Relaxed structures from a DFT study of N2 adsorbed on GaN(0001), with NH2 on three in four of the top Ga atoms and NH3 on the rest

They can include metastable forms and reference structures, such as a clean host or a free molecule. Learned potentials proposed many of the starting structures, and made any amorphous part.

A slab (Ga48H36N62), relaxed in r2SCAN+rVV10 with the first 57 atoms held:
146
Lattice="11.0056 0 0 -5.5028 9.5311 0 0 0 29" pbc="T T F"
H 1.828 0.011 5
H -0.904 1.588 5
H 1.828 3.165 5
H 7.331 3.188 5
H 4.598 4.766 5
H 7.33 6.342 5
H 1.827 6.365 5
H -0.904 7.942 5
H 1.828 9.52 5
N 7.339 0.003 6.02
N 4.586 1.588 5.954
N 10.085 1.588 6.02
N 1.836 3.18 6.02
N 7.339 3.174 6.02
N -0.917 4.766 5.954
N 4.582 4.766 6.02
N -3.667 6.357 6.02
N 1.836 6.351 6.02
N -0.921 7.942 6.02
N 4.586 7.943 5.954
N -3.667 9.528 6.02
Ga 3.708 0.068 6.603
Ga 0.917 1.588 6.64
Ga 6.341 1.589 6.604
Ga 3.708 3.109 6.603
Ga -1.795 3.245 6.604
Ga 0.839 4.766 6.603
Ga 6.42 4.766 6.64
Ga -1.795 6.286 6.603
Ga 3.708 6.422 6.603
Ga 0.917 7.943 6.64
Ga 6.342 7.943 6.603
Ga 3.708 9.463 6.604
N 3.668 0 8.56
N 9.171 0 8.56
N 0.917 1.589 8.56
N 6.42 1.589 8.56
N -1.834 3.177 8.56
N 3.668 3.177 8.56
N 0.917 4.766 8.56
N 6.42 4.766 8.56
N -1.834 6.354 8.56
N 3.668 6.354 8.56
N -4.586 7.943 8.56
N 0.917 7.943 8.56
Ga 1.834 0 9.198
Ga 7.337 0 9.198
Ga -0.917 1.589 9.198
Ga 4.586 1.589 9.198
Ga 1.834 3.177 9.198
Ga 7.337 3.177 9.198
Ga -0.917 4.766 9.198
Ga 4.586 4.766 9.198
Ga -3.668 6.354 9.198
Ga 1.834 6.354 9.198
Ga -0.917 7.943 9.198
Ga 4.586 7.943 9.198
N 1.836 0.003 11.144
N -0.912 1.586 11.137
N 4.586 1.587 11.146
N 1.83 3.172 11.136
N 7.337 3.183 11.137
N -0.919 4.767 11.146
N 4.592 4.765 11.136
N 1.832 6.36 11.136
N 7.334 6.354 11.144
N -0.915 7.94 11.145
N 4.587 7.944 11.146
N 1.829 9.528 11.137
Ga 9.164 0.004 11.781
Ga 0.917 1.587 11.803
Ga 6.427 1.593 11.782
Ga 3.665 3.182 11.776
Ga 9.171 3.169 11.781
Ga 0.923 4.767 11.777
Ga 6.421 4.766 11.804
Ga 3.666 6.348 11.777
Ga -1.84 6.356 11.792
Ga -4.582 7.947 11.792
Ga 0.916 7.944 11.804
Ga -1.833 9.526 11.792
N 9.155 0.004 13.721
N 0.917 1.586 13.742
N 6.432 1.6 13.723
N 3.663 3.185 13.714
N 9.174 3.162 13.722
N 0.927 4.767 13.714
N 6.422 4.767 13.743
N 3.665 6.345 13.714
N -1.845 6.35 13.746
N 0.915 7.944 13.743
N -4.584 7.954 13.746
N -1.826 9.524 13.746
Ga 4.592 1.602 14.286
Ga -0.908 4.753 14.286
Ga 4.571 7.941 14.285
Ga 1.844 0.015 14.405
Ga 7.323 0.002 14.398
Ga 10.091 1.575 14.394
Ga 1.832 3.179 14.391
Ga 7.346 3.188 14.399
Ga 4.585 4.762 14.393
Ga 1.837 6.355 14.393
Ga 7.32 6.356 14.405
Ga -0.91 7.927 14.405
N 7.182 0.073 16.312
N 1.985 0.167 16.308
N 10.109 1.417 16.307
N 4.646 1.698 16.277
N 1.736 3.195 16.304
N 7.481 3.277 16.313
N -0.852 4.662 16.277
N 4.619 4.668 16.305
N 1.902 6.432 16.305
N 7.119 6.403 16.308
N -0.849 7.731 16.308
N 4.463 7.939 16.277
H 4.692 2.703 16.538
H -0.005 4.121 16.54
H 3.57 7.477 16.538
H 5.487 1.184 16.589
H 1.851 2.217 16.584
H -1.716 4.192 16.593
H 5.412 5.25 16.587
H 1.001 6.826 16.587
H 5.25 7.4 16.649
H 4.49 8.923 16.59
H 8.043 0.449 16.702
H 3.789 1.285 16.652
H -0.057 1.869 16.657
H 9.359 1.978 16.704
H 7.377 2.344 16.704
H 2.558 3.646 16.697
H 6.674 3.773 16.68
H 3.821 5.157 16.7
H 1.88 5.496 16.701
H -0.779 5.612 16.651
H -3.656 7.305 16.706
H -1.744 7.481 16.709
H 1.654 8.657 16.679
H -2.851 9.05 16.708
H 1.119 0.09 16.831
H 7.62 5.691 16.828
H -0.48 8.52 16.826
N 0.01 2.911 19.326
N 0.457 1.927 19.49

A slab (Ga48H36N62), relaxed in r2SCAN+rVV10 with the first 57 atoms held:
146
Lattice="11.0056 0 0 -5.5028 9.5311 0 0 0 29" pbc="T T F"
H 1.828 0.011 5
H -0.904 1.588 5
H 1.828 3.165 5
H 7.331 3.188 5
H 4.598 4.766 5
H 7.33 6.342 5
H 1.827 6.365 5
H -0.904 7.942 5
H 1.828 9.52 5
N 7.339 0.003 6.02
N 4.586 1.588 5.954
N 10.085 1.588 6.02
N 1.836 3.18 6.02
N 7.339 3.174 6.02
N -0.917 4.766 5.954
N 4.582 4.766 6.02
N -3.667 6.357 6.02
N 1.836 6.351 6.02
N -0.921 7.942 6.02
N 4.586 7.943 5.954
N -3.667 9.528 6.02
Ga 3.708 0.068 6.603
Ga 0.917 1.588 6.64
Ga 6.341 1.589 6.604
Ga 3.708 3.109 6.603
Ga -1.795 3.245 6.604
Ga 0.839 4.766 6.603
Ga 6.42 4.766 6.64
Ga -1.795 6.286 6.603
Ga 3.708 6.422 6.603
Ga 0.917 7.943 6.64
Ga 6.342 7.943 6.603
Ga 3.708 9.463 6.604
N 3.668 0 8.56
N 9.171 0 8.56
N 0.917 1.589 8.56
N 6.42 1.589 8.56
N -1.834 3.177 8.56
N 3.668 3.177 8.56
N 0.917 4.766 8.56
N 6.42 4.766 8.56
N -1.834 6.354 8.56
N 3.668 6.354 8.56
N -4.586 7.943 8.56
N 0.917 7.943 8.56
Ga 1.834 0 9.198
Ga 7.337 0 9.198
Ga -0.917 1.589 9.198
Ga 4.586 1.589 9.198
Ga 1.834 3.177 9.198
Ga 7.337 3.177 9.198
Ga -0.917 4.766 9.198
Ga 4.586 4.766 9.198
Ga -3.668 6.354 9.198
Ga 1.834 6.354 9.198
Ga -0.917 7.943 9.198
Ga 4.586 7.943 9.198
N 1.836 0.003 11.144
N -0.912 1.586 11.137
N 4.586 1.587 11.146
N 1.83 3.172 11.136
N 7.337 3.183 11.137
N -0.919 4.766 11.146
N 4.592 4.765 11.136
N 1.832 6.361 11.136
N 7.334 6.354 11.145
N -0.915 7.94 11.144
N 4.587 7.944 11.146
N 1.829 9.528 11.137
Ga 9.164 0.004 11.782
Ga 0.916 1.587 11.803
Ga 6.428 1.593 11.781
Ga 3.665 3.182 11.776
Ga 9.171 3.169 11.782
Ga 0.923 4.767 11.776
Ga 6.421 4.766 11.804
Ga 3.667 6.349 11.777
Ga -1.84 6.356 11.792
Ga -4.582 7.947 11.792
Ga 0.917 7.944 11.804
Ga -1.833 9.526 11.791
N 9.156 0.005 13.723
N 0.917 1.585 13.741
N 6.433 1.6 13.722
N 3.662 3.185 13.714
N 9.175 3.162 13.723
N 0.927 4.768 13.713
N 6.421 4.767 13.743
N 3.665 6.345 13.715
N -1.845 6.35 13.746
N 0.915 7.944 13.743
N -4.584 7.954 13.746
N -1.825 9.524 13.745
Ga 4.592 1.602 14.283
Ga -0.908 4.754 14.285
Ga 4.571 7.941 14.286
Ga 1.845 0.015 14.406
Ga 7.323 0.003 14.399
Ga 10.093 1.575 14.398
Ga 1.83 3.179 14.389
Ga 7.347 3.188 14.399
Ga 4.585 4.762 14.393
Ga 1.837 6.355 14.393
Ga 7.32 6.356 14.405
Ga -0.91 7.927 14.405
N 7.181 0.075 16.313
N 1.985 0.169 16.308
N 10.107 1.417 16.313
N 4.649 1.696 16.273
N 1.733 3.2 16.3
N 7.48 3.278 16.313
N -0.852 4.663 16.277
N 4.62 4.667 16.307
N 1.902 6.436 16.306
N 7.118 6.404 16.308
N -0.851 7.731 16.308
N 4.462 7.94 16.277
H 4.694 2.701 16.533
H -0.004 4.121 16.537
H 3.568 7.479 16.538
H 5.49 1.182 16.585
H 3.792 1.283 16.65
H 1.852 2.224 16.585
H -1.717 4.192 16.59
H 5.412 5.25 16.587
H -0.779 5.613 16.649
H 1.001 6.829 16.587
H 4.489 8.924 16.59
H 8.041 0.449 16.704
H -0.064 1.871 16.675
H 9.352 1.974 16.705
H 7.374 2.346 16.705
H 2.555 3.656 16.685
H 6.673 3.776 16.679
H 3.822 5.156 16.704
H 1.884 5.503 16.708
H -3.659 7.307 16.705
H 5.247 7.401 16.651
H -1.748 7.481 16.706
H 1.65 8.659 16.68
H -2.852 9.053 16.712
H 1.118 0.096 16.828
H 7.621 5.693 16.828
H -0.483 8.52 16.828
N 3.437 2.371 19.34
N 3.224 3.441 19.394

A slab (Ga48H36N62), relaxed in r2SCAN+rVV10 with the first 57 atoms held:
146
Lattice="11.0056 0 0 -5.5028 9.5311 0 0 0 29" pbc="T T F"
H 1.828 0.011 5
H -0.904 1.588 5
H 1.828 3.165 5
H 7.331 3.188 5
H 4.598 4.766 5
H 7.33 6.342 5
H 1.827 6.365 5
H -0.904 7.942 5
H 1.828 9.52 5
N 7.339 0.003 6.02
N 4.586 1.588 5.954
N 10.085 1.588 6.02
N 1.836 3.18 6.02
N 7.339 3.174 6.02
N -0.917 4.766 5.954
N 4.582 4.766 6.02
N -3.667 6.357 6.02
N 1.836 6.351 6.02
N -0.921 7.942 6.02
N 4.586 7.943 5.954
N -3.667 9.528 6.02
Ga 3.708 0.068 6.603
Ga 0.917 1.588 6.64
Ga 6.341 1.589 6.604
Ga 3.708 3.109 6.603
Ga -1.795 3.245 6.604
Ga 0.839 4.766 6.603
Ga 6.42 4.766 6.64
Ga -1.795 6.286 6.603
Ga 3.708 6.422 6.603
Ga 0.917 7.943 6.64
Ga 6.342 7.943 6.603
Ga 3.708 9.463 6.604
N 3.668 0 8.56
N 9.171 0 8.56
N 0.917 1.589 8.56
N 6.42 1.589 8.56
N -1.834 3.177 8.56
N 3.668 3.177 8.56
N 0.917 4.766 8.56
N 6.42 4.766 8.56
N -1.834 6.354 8.56
N 3.668 6.354 8.56
N -4.586 7.943 8.56
N 0.917 7.943 8.56
Ga 1.834 0 9.198
Ga 7.337 0 9.198
Ga -0.917 1.589 9.198
Ga 4.586 1.589 9.198
Ga 1.834 3.177 9.198
Ga 7.337 3.177 9.198
Ga -0.917 4.766 9.198
Ga 4.586 4.766 9.198
Ga -3.668 6.354 9.198
Ga 1.834 6.354 9.198
Ga -0.917 7.943 9.198
Ga 4.586 7.943 9.198
N 1.836 0.003 11.145
N -0.912 1.586 11.138
N 4.586 1.587 11.147
N 1.83 3.172 11.136
N 7.337 3.183 11.138
N -0.919 4.766 11.146
N 4.592 4.764 11.136
N 1.832 6.36 11.136
N 7.334 6.354 11.145
N -0.916 7.94 11.144
N 4.588 7.944 11.146
N 1.829 9.529 11.137
Ga 9.164 0.004 11.782
Ga 0.917 1.588 11.805
Ga 6.427 1.593 11.782
Ga 3.664 3.182 11.778
Ga 9.171 3.169 11.782
Ga 0.923 4.766 11.777
Ga 6.421 4.766 11.804
Ga 3.667 6.349 11.776
Ga -1.84 6.356 11.792
Ga -4.581 7.947 11.792
Ga 0.916 7.944 11.803
Ga -1.833 9.526 11.792
N 9.156 0.005 13.724
N 0.918 1.587 13.744
N 6.432 1.599 13.724
N 3.662 3.185 13.716
N 9.175 3.161 13.723
N 0.927 4.767 13.714
N 6.422 4.767 13.744
N -1.845 6.35 13.746
N 3.666 6.345 13.714
N 0.915 7.945 13.742
N -4.584 7.954 13.746
N -1.825 9.524 13.747
Ga 4.592 1.602 14.288
Ga -0.909 4.753 14.285
Ga 4.571 7.941 14.287
Ga 1.845 0.015 14.406
Ga 7.323 0.002 14.4
Ga 10.093 1.575 14.4
Ga 1.832 3.18 14.395
Ga 7.346 3.188 14.399
Ga 4.585 4.763 14.394
Ga 1.838 6.357 14.389
Ga 7.32 6.355 14.405
Ga -0.91 7.926 14.405
N 7.18 0.068 16.314
N 1.987 0.164 16.308
N 10.104 1.414 16.314
N 4.645 1.696 16.279
N 1.733 3.2 16.309
N 7.48 3.274 16.313
N -0.856 4.657 16.275
N 4.622 4.666 16.307
N 1.905 6.426 16.301
N 7.121 6.403 16.308
N -0.848 7.726 16.308
N 4.464 7.937 16.278
H 4.694 2.701 16.54
H -0.009 4.114 16.535
H 3.572 7.474 16.539
H 5.484 1.18 16.592
H 1.84 2.221 16.59
H -1.722 4.185 16.587
H 5.413 5.25 16.589
H 1.002 6.81 16.588
H 4.489 8.922 16.591
H 8.039 0.443 16.706
H 3.786 1.286 16.652
H -0.067 1.864 16.68
H 9.35 1.972 16.706
H 7.372 2.342 16.704
H 2.559 3.642 16.704
H 6.674 3.773 16.68
H 3.823 5.151 16.707
H 1.889 5.484 16.68
H -0.785 5.604 16.653
H -3.654 7.305 16.706
H 5.251 7.4 16.65
H -1.742 7.474 16.71
H 1.652 8.649 16.676
H -2.849 9.045 16.706
H 1.12 0.085 16.828
H 7.621 5.691 16.829
H -0.476 8.514 16.827
N 1.396 5.094 19.393
N 0.35 5.407 19.368

A slab (Ga48H36N62), relaxed in r2SCAN+rVV10 with the first 57 atoms held:
146
Lattice="11.0056 0 0 -5.5028 9.5311 0 0 0 29" pbc="T T F"
H 1.828 0.011 5
H -0.904 1.588 5
H 1.828 3.165 5
H 7.331 3.188 5
H 4.598 4.766 5
H 7.33 6.342 5
H 1.827 6.365 5
H -0.904 7.942 5
H 1.828 9.52 5
N 7.339 0.003 6.02
N 4.586 1.588 5.954
N 10.085 1.588 6.02
N 1.836 3.18 6.02
N 7.339 3.174 6.02
N -0.917 4.766 5.954
N 4.582 4.766 6.02
N -3.667 6.357 6.02
N 1.836 6.351 6.02
N -0.921 7.942 6.02
N 4.586 7.943 5.954
N -3.667 9.528 6.02
Ga 3.708 0.068 6.603
Ga 0.917 1.588 6.64
Ga 6.341 1.589 6.604
Ga 3.708 3.109 6.603
Ga -1.795 3.245 6.604
Ga 0.839 4.766 6.603
Ga 6.42 4.766 6.64
Ga -1.795 6.286 6.603
Ga 3.708 6.422 6.603
Ga 0.917 7.943 6.64
Ga 6.342 7.943 6.603
Ga 3.708 9.463 6.604
N 3.668 0 8.56
N 9.171 0 8.56
N 0.917 1.589 8.56
N 6.42 1.589 8.56
N -1.834 3.177 8.56
N 3.668 3.177 8.56
N 0.917 4.766 8.56
N 6.42 4.766 8.56
N -1.834 6.354 8.56
N 3.668 6.354 8.56
N -4.586 7.943 8.56
N 0.917 7.943 8.56
Ga 1.834 0 9.198
Ga 7.337 0 9.198
Ga -0.917 1.589 9.198
Ga 4.586 1.589 9.198
Ga 1.834 3.177 9.198
Ga 7.337 3.177 9.198
Ga -0.917 4.766 9.198
Ga 4.586 4.766 9.198
Ga -3.668 6.354 9.198
Ga 1.834 6.354 9.198
Ga -0.917 7.943 9.198
Ga 4.586 7.943 9.198
N 1.836 0.003 11.145
N -0.912 1.586 11.137
N 4.586 1.587 11.146
N 1.83 3.172 11.136
N 7.337 3.183 11.137
N -0.919 4.766 11.146
N 4.592 4.764 11.136
N 1.832 6.36 11.136
N 7.334 6.354 11.144
N -0.915 7.94 11.144
N 4.588 7.944 11.146
N 1.829 9.529 11.137
Ga 9.164 0.004 11.782
Ga 0.917 1.588 11.804
Ga 6.427 1.593 11.782
Ga 3.665 3.182 11.777
Ga 9.171 3.169 11.782
Ga 0.923 4.766 11.776
Ga 6.421 4.766 11.804
Ga 3.667 6.349 11.776
Ga -1.84 6.356 11.792
Ga -4.581 7.947 11.792
Ga 0.916 7.944 11.803
Ga -1.833 9.526 11.792
N 9.156 0.005 13.723
N 0.918 1.587 13.743
N 6.432 1.599 13.723
N 3.662 3.185 13.714
N 9.175 3.161 13.723
N 0.927 4.767 13.714
N 6.422 4.767 13.743
N 3.666 6.345 13.713
N -1.845 6.35 13.746
N 0.915 7.945 13.741
N -4.584 7.954 13.746
N -1.825 9.524 13.746
Ga 4.592 1.602 14.286
Ga -0.909 4.753 14.286
Ga 4.571 7.941 14.285
Ga 1.844 0.015 14.405
Ga 7.323 0.002 14.398
Ga 10.094 1.575 14.399
Ga 1.832 3.18 14.393
Ga 7.346 3.188 14.399
Ga 4.585 4.763 14.393
Ga 1.838 6.357 14.388
Ga 7.32 6.356 14.405
Ga -0.91 7.927 14.406
N 7.181 0.07 16.312
N 1.987 0.164 16.308
N 10.106 1.414 16.313
N 4.645 1.696 16.278
N 1.735 3.195 16.306
N 7.478 3.276 16.312
N -0.856 4.658 16.276
N 4.62 4.667 16.305
N 1.904 6.426 16.3
N 7.12 6.403 16.308
N -0.846 7.728 16.308
N 4.464 7.936 16.277
H 4.692 2.701 16.539
H -0.011 4.114 16.539
H 3.572 7.472 16.538
H 5.485 1.181 16.59
H 1.843 2.216 16.584
H -1.722 4.188 16.588
H 5.412 5.249 16.588
H 1.003 6.817 16.587
H 5.251 7.399 16.648
H 4.489 8.921 16.59
H 8.041 0.444 16.704
H 3.787 1.284 16.651
H -0.065 1.865 16.678
H 9.352 1.971 16.706
H 7.376 2.343 16.703
H 2.56 3.639 16.701
H 6.67 3.771 16.679
H 3.822 5.154 16.703
H 1.879 5.482 16.676
H -0.783 5.605 16.655
H -3.651 7.303 16.707
H -1.74 7.475 16.711
H 1.649 8.653 16.677
H -2.849 9.044 16.704
H 1.12 0.084 16.828
H 7.617 5.687 16.826
H -0.476 8.516 16.828
N 0.801 5.022 19.334
N 1.859 4.826 19.522
